* low quartz (silica), point defect Fe_i, charge +1, spin 3/2, about C2 symmetry, nucleus: O with 2 Si at 1.65 Å and 1 Fe at 2.11 Å, 2.11 Å from the atom with the most spin, mean of 2 alike: r2SCAN on HSE06 geometries (remark: in a test radical the isotropic part was over 25% off the all-electron value) ¹⁷O A_iso -6.96 MHz, ¹⁷O anisotropic HFCC A_aniso (A∥ = A_iso + 2A_aniso) -1.31 MHz
* a-HfO2 slab with 6.7 surface OH per nm², reaction [C5H7O2]* + MoCl5 → Cl* + [C5H7O2]MoCl4* at a full inhibitor layer of acetylacetone (enol) (bound by Hacac + OH* → C5H7O2* + H2O; 3.3 per nm²), less one molecule per cell,, 1.19 nm² of surface per supercell: rev-vdW-DF2//r2SCAN+rVV10 (remark: not checked against measurements; its electronic state is in doubt; one patch of a glass that a learned potential made) transition-state energy relative to the separated reactants 0.31 eV, activation energy from the adsorbed state 1.03 eV
* HI on clean Mo(110), molecularly adsorbed at 0.89 per nm²: RPBE (remark: the same calculation in r2SCAN+rVV10 missed its lab check; at best metastable, as a reacted form is lower in r2SCAN+rVV10) adsorption energy E_ads (negative = exothermic) -0.35 eV
* V_O + N near the interface of a-SiO2 on a-InGaZnO4, 0.8 angstroms inside the InGaZnO4 (amorphous) from interface 1: HSE06 (remark: one site in one model; a lower structure may be missing; the passivant doesn't stay bonded at the defect; includes a wider rearrangement of the stack; an unsure charge correction; its depth differs with its charge; not checked against measurements) passivation energy with respect to molecular N2 for EF at midgap of amorphous InGaZnO4 (exothermic < 0) 0.49 eV, energy of reaction for passivation from NH3 with 3/2 H2 given off, Fermi energy at midgap of amorphous InGaZnO4 (negative = exothermic) 1.61 eV
* interstitial Mg in amorphous MgSiO3, mean over the most stable site of each cell: r2SCAN+rVV10 on r2SCAN geometries (remark: not checked against measurements; a learned potential made the glass; a charge between them is left out, as it didn't stay on the guest) (+2/0) CTL above the VBM 3.20 eV
* the gas-phase silylation AlH(CH3)2 + Si2H6 → AlH(SiH3)(CH3) + SiH3CH3: PBE0-D3(BJ)//ωB97X-D3(BJ) (remark: not checked against measurements) enthalpy of the singlet transition state relative to the separated reactants at 298 K 106.9 kJ/mol
* single Ti adatom on the Si-terminated (111) surface of C54-TiSi2, ideal cut, with a the shortest axis and c the longest: PBEsol + transition-state theory with r2SCAN vibrations (remark: the same calculation in r2SCAN missed its lab check on pure metals' adatoms; a lower path may exist; uses lower magnetic states in which it wasn't relaxed; another, rearranged cut of this plane is lower; the path runs obliquely to this direction) log10 D_defect (cm²/s) at 300 °C, ∥ [-110] -16.6, base-10 logarithm of the surface mass-transport coefficient δD in cm³ s⁻¹ in the [-110] direction at 100 °C, stoichiometric material -50.5, base-10 logarithm of the surface mass-transport coefficient δD in cm³ s⁻¹ in the [-110] direction at 300 °C, stoichiometric material -36.3, base-10 logarithm of the surface mass-transport coefficient δD in cm³ s⁻¹ in the [-110] direction at 400 °C, stoichiometric material -32.4
* HF + GeH2F(SiH3) → GeHF2(SiH3) + H2 (in water), purely implicit solvation in pure water, undissociated molecules at 1 M: LC-ωPBE-D3(BJ)/SMD//B3LYP-D4 (remark: checked against only a few measurements; the continuum hydrates HF too weakly) reaction free energy at 25 °C -39.1 kJ/mol
* C16 copper dialuminide, point defect Ga_Cu: RPBE (remark: not checked against measurements) P_min, lowest principal value of the elastic dipole tensor Pij (P > 0 for expansion) 3.8 eV, second-largest principal component of the elastic dipole tensor (positive if the defect expands the lattice) 3.8 eV, elastic dipole tensor, max. principal value (> 0 for expansion) 5.1 eV
* InGaZnO4 in a low-density amorphous state at 4.75 g/cm³, In atom (bonded to 5 O; 2.87 Å from the defect) at interstitial H (charge +1; as a hydroxyl; nearest metals Zn at 2.4 Å, Zn at 2.4 Å, Ga at 2.7 Å, In at 2.9 Å and Zn at 3.4 Å): HSE06 on r2SCAN geometries (remark: such values missed their lab check, which had only other elements; a learned potential made the glass; the sign means little, as η is near 1) ¹¹⁵In C_Q 180 MHz
* gaseous SnI4⁺, doublet, cation of: tin tetraiodide: ωB97X-D3(BJ) Sn Hirshfeld charge 0.37 e, Hirshfeld q_min(I) 0.10 e, maximum I partial atomic charge (Hirshfeld) 0.21 e, Hirshfeld spin population on the Sn atom 0.01, least positive Hirshfeld spin population of any iodine atom -0.01, highest Hirshfeld-partitioned spin population at a single I center 0.50
* purple plague (AuAl2) in Fm-3m, exchange of a host Al atom with a neighboring Al vacancy, 3.01 Å hop along (0, 0, 0.5) in fractional coordinates: r2SCAN (remark: not checked against measurements) activation barrier for the jump 1.06 eV